bare monoclinic HfO2(-111), surface O atom (bonded to 2 Hf, and to Ga of the adsorbate; level with the adsorbate-free surface's top heavy atom) beside intact adsorbed GaMe3, coverage 0.76 per nm² by r2SCAN+rVV10 → distance from O to its nearest bonded Hf neighbour 2.01 Å, max. O-Hf bond distance 2.07 Å, O(surface)-Ga(adsorbate) bond distance 1.94 Å